{"formula": "Fe2Zr3Si4", "sg": "C2/m", "case": "(010) surface, 7.8 Å film", "xc": "HSE", "remark": "doubtful: it includes the strain energy of another functional's geometry", "surface energy γ [J m-2]": 1.3}
{"formula": "Sr2CoCuP2", "sg": "P-6m2", "case": "(11-20) surface, 7.8 Å film", "xc": "r²SCAN", "surface energy γ [J m-2]": 0.9}